selenium-doped GaAlAs2 (P-4m2) containing 6.8×10²⁰ cm⁻³ of substitutional Se_As (3.12% of that sublattice), long-range-ordered alloy, regularly spaced neutral dopants, constrained to the pristine r2SCAN cell, no SO coupling
functional: LAK on r2SCAN geometries
remark: not checked against measurements; the sampled k-points may miss some valleys
Fermi energy above the conduction band edge for jellium doping of the pure host to the same electron density: 0.388 eV

Si3Ge (P-4m2) with Sb on 1.04% of the Si sites (3.8×10²⁰ cm⁻³), ordered alloy, periodic array of neutral dopants, site beside 2 Si and 2 Ge, at the undoped r2SCAN lattice, site symmetry mm2, no spin-orbit coupling
functional: HSE06 on r2SCAN geometries
remark: not checked against measurements; another form is close in energy, and other methods may prefer it; the sampled k-points may miss some valleys
Fermi energy above the conduction band edge for jellium doping of the pure host to the same electron density: 0.301 eV

AlP (F-43m) with Ge on 3.12% of the Al sites (7.6×10²⁰ cm⁻³), periodic array of neutral dopants, at the undoped r2SCAN lattice, no spin-orbit coupling
functional: TASK on r2SCAN geometries
remark: not checked against measurements; dopant states pin the Fermi level, so the carrier count is an estimate
εF − εc for rigid undoped-host bands at matched electron concentration: 0.125 eV
DOS(EF) of the pristine host under equivalent rigid-band electron doping: 1.6e+21 per eV per cm³

ZnO (P63mc) with Ge on 2.78% of the Zn sites (1.2×10²¹ cm⁻³), periodic array of neutral dopants, at the undoped r2SCAN lattice, site symmetry 3m, no spin-orbit coupling
functional: r2SCAN
remark: not checked against measurements; another form is close in energy, and other methods may prefer it
Fermi energy above the conduction band edge for jellium doping of the pure host to the same electron density: 1.691 eV